Simulation summary

According to DFT-r2SCAN, monoclinic HfVS$_3$ (C2/m, monoclinic) has a G-modulus of 47 GPa and a modulus of elasticity of 112 GPa.
When CaIn2O4 (Pnma) is measured, the band gap is 3.2 eV (powder, approximate, RuO2-loaded photocatalyst). According to DFT-HSE06, tetragonal CaIn$_2$O$_4$ (P4$_1$22, tetragonal) has a theoretical smallest direct band-gap energy E$_g$,dir of 3.20 eV and a theoretical band-gap energy (incl. SOC) of 3.14 eV.
According to r²SCAN+rVV10, the (010) face of orthorhombic HgBe$_2$Te$_3$ (Pmn2$_1$, orthorhombic) has an ionization potential of 4.91 eV.
According to DFT-r2SCAN, tetragonal CoOs$_2$Au$_2$Al$_4$ (I4/mmm, tetragonal) has a theoretical E$_g$ of 0.00 eV.
According to r²SCAN+rVV10, tetragonal TaIr$_2$AlSb$_2$ (I$\bar{4}$2d, tetragonal) has a formation energy from the elements of -0.57 eV/atom.
At the DFT-r2SCAN level, trigonal GeN (P3m1, trigonal) shows a formation energy from the elements of 0.05 eV/atom.
According to r²SCAN+rVV10, trigonal HfSi$_2$N$_4$ (P$\bar{3}$m1, trigonal) has a total magnetic moment per atom of 0.00 μB/atom.
At the r²SCAN+rVV10 level, the (111) surface of LiPt2Al (Fm-3m) shows a WF of 3.50 eV.
At the DFT-r2SCAN level, trigonal CsGaH$_3$ (P$\bar{3}$m1, trigonal) shows a formation energy from the elements of -0.26 eV/atom.
At the HSE06 with spin-orbit coupling where it matters, at 300 K level, TlInS2 (R-3m) shows a m*$_{DOS}$,h (HSE06) of 0.88 m0.
According to r²SCAN+rVV10, famatinite-type InGa$_3$N$_4$ has a volumetric mass density of 6.45 g/cm³, an energy relative to competing phases of 36 meV per atom and an E$_{coh}$ of 4.40 eV/atom.
At the DFT-r2SCAN level, monoclinic ScHf$_5$O$_{11}$(OH) (P2$_1$/c, monoclinic) shows a G-modulus of 97 GPa and a modulus of elasticity of 247 GPa.